Simulation summary

amorphous InGaZnO4 of low density (5.24 g/cm³), Ga atom (bonded to 4 O at 1.83 to 1.85 Å), defect-free, quenched sample 6 / HSE06 on r²SCAN geometries (remark: such values missed their lab check; a learned potential made the glass) / quadrupole coupling C_Q of ⁷¹Ga -14.9 MHz